Calculated properties

[optB88-vdW//rev-vdW-DF2] the reaction CH3C(O)NC* → CH3CO* + CN* on Ru(0001) (remark: the same calculation in rev-vdW-DF2 missed its lab check): E_a from the adsorbed reactant = 0.99 eV
[r²SCAN+rVV10//rev-vdW-DF2] loss of one H atom from adsorbed NH₂ to the Mo(321) surface, leaving NH* and H* (remark: the same calculation in rev-vdW-DF2 missed its lab check): E_a from the adsorbed reactant = 1.09 eV
[r²SCAN+rVV10//rev-vdW-DF2] c-[CCCH₂CH₂CHCCH₂CH]* → CCH₂CH₂CHCCH₂CHC* on Ir(211) (remark: the same calculation in rev-vdW-DF2 missed its lab check): E_a from the adsorbed reactant = 0.89 eV
[RPBE//rev-vdW-DF2] dissociation of adsorbed SiFI into SiI* and F* on Si-terminated C54 TiSi₂(111): E_a from the adsorbed reactant = 0.73 eV
[r²SCAN+rVV10//rev-vdW-DF2] SiClI₃(ads) → SiI₃(ads) + Cl(ads) on Si-terminated TaSi₂(10-12) (remark: the same calculation in rev-vdW-DF2 missed its lab check; the path may rise further; only an estimate, as no saddle converged; further bonds break past the saddle): E_a from the adsorbed reactant = 0.29 eV, apparent activation barrier, referenced to the gas-phase reactant = -0.41 eV
[r²SCAN+rVV10//rev-vdW-DF2] Rh(CH₂CHCH₂)(CO)₂* → Rh(CO)₂* + CH₂CHCH₂* on Rh(211) (remark: the same calculation in rev-vdW-DF2 missed its lab check; an earlier saddle may be higher; the slab's lower magnetic state isn't used): E_a from the adsorbed reactant = 0.09 eV, apparent activation barrier, referenced to the gas-phase reactant = -4.81 eV
[optB88-vdW//rev-vdW-DF2] the reaction Rh(CH2CHCH2)* → Rh(CH2CHCH)* + H* on Al/Rh-terminated RhAl(110) (remark: the same calculation in rev-vdW-DF2 missed its lab check): E_a from the adsorbed reactant = 0.87 eV
[r²SCAN+rVV10//rev-vdW-DF2] dissociation of Al(iPr-AMD)Cl₂* into AlCl₂* and iPr-AMD* on the Al/Co-terminated CoAl(110) surface, iPr-amd: N,N'-diisopropylacetamidinate (remark: the same calculation in rev-vdW-DF2 missed its lab check; the program warned about an electronic state; the slab's lower magnetic state isn't used): E_a from the adsorbed reactant = 0.19 eV
[optB88-vdW//rev-vdW-DF2] loss of one I atom from adsorbed AlH₂I to the Cu(111) surface, leaving AlH₂* and I* (remark: the same calculation in rev-vdW-DF2 missed its lab check): E_a from the adsorbed reactant = 0.07 eV, apparent activation barrier, referenced to the gas-phase reactant = -1.81 eV
[r²SCAN+rVV10//rev-vdW-DF2] loss of one H atom from adsorbed CHC(C)NH₂ to the Co(0001) surface, leaving CC(C)NH₂* and H* (remark: the same calculation in rev-vdW-DF2 missed its lab check): E_a from the adsorbed reactant = 0.88 eV
[RPBE//rev-vdW-DF2] the reaction SiI3OCH(CH2N(CH3)2)(CH3)* → dmap* + SiI3* on Ni/Si-terminated NiSi(111), dmap: 1-dimethylamino-2-propoxide (remark: a lower path, on which other bonds change too, may exist; it probably has a faster way to split; only an estimate, as no saddle converged): E_a from the adsorbed reactant = 1.55 eV, apparent activation barrier, referenced to the gas-phase reactant = 1.63 eV
[optB88-vdW//rev-vdW-DF2] reaction Al(iPr-amd)I2* → AlI2* + iPr-amd* on Al-terminated θ-CuAl2(001), iPr-amd: N,N'-diisopropylacetamidinate (remark: the same calculation in rev-vdW-DF2 missed its lab check; the saddle has no imaginary mode on a rigid slab; the surface itself rearranges; further bonds break past the saddle): E_a from the adsorbed reactant = 1.16 eV, apparent activation barrier, referenced to the gas-phase reactant = -0.31 eV